NbTi2TeSe5 in Cm, No. 8 / rVV10 / enthalpy of formation -0.89 eV/atom
In2Ga4Te3S3 in Cm / r2SCAN+D3(BJ)-ATM / effective mass of electrons 0.32 m_e
B2 NiAl, Mo_Ni center, 1 out of 16 / DFT (r2SCAN) / lattice parameter a 2.884 Å / average distance from the dopant site to its 8 nearest neighbors 2.557 Å / per-atom volume change ΔV/V0 2.213 %
HMnCl3 in P-1, No. 2 / rVV10 (remark: not the ground state) / Voigt–Reuss–Hill shear modulus 8.82 GPa / VRH Young's modulus 22.69 GPa / largest single-site spin moment (m_max) 4.447 μB / Poisson's ratio νH in the Hill approximation 0.286
Sn5Te7 in P-3m1, In substituting for Sn (site 2 of 3), 1 in 15 / rVV10 / D(E) averaged from about 0.4 eV below to about 0.4 eV above EF 0.576 states/eV per atom
Si4C3Sn in R3m, No. 160 / SOGGA (remark: doubtful: it includes the strain energy of another functional's geometry) / enthalpy of formation 0.33 eV/atom
Bi6Se4S2Te3 in Cm, No. 8 / HSE06+D3 / cell volume per atom 30.4 Å³ per atom
FeNb2Te3S3 in Cm, No. 8 / rVV10 / computed band gap 0.00 eV
Rb2SeCl6 in Fm-3m, No. 225, Cl_Se^0 center, 36-atom host supercell / DFT (r2SCAN) / computed widest gap in the density of states around EF 0.949 eV / computed energy gap between occupied and unoccupied states 0.408 eV
Cs2SbOF5 in I4mm, No. 107, (100) slab, 9.5 Å thick film / HISS (remark: doubtful: it includes the strain energy of another functional's geometry) / surface formation energy 0.11 J/m^2
Cs2AgCuO4 in Amm2, No. 38 / HISS / computed band gap 3.67 eV
Ag8In in I4/mmm, (001) surface, 8.3 Å film / PET-OMat-S (machine-learned potential) / surface formation energy 0.79 J/m^2